r2SCAN+rVV10 run on Co2NiSi6 (space group P-3m1), (11-20) surface, 7.5 Å film finished: electronic DOS in a window of about ±0.2 eV centered on the Fermi energy = 0.507 states/eV per atom
PBE run on Zn (zinc), (0001) slab, thickness ≈ 7 Å, Hg substituted for the outermost Zn (remark: doubtful) finished: electronic DOS in a window of about ±0.2 eV centered on the Fermi energy = 0.268 states/eV per atom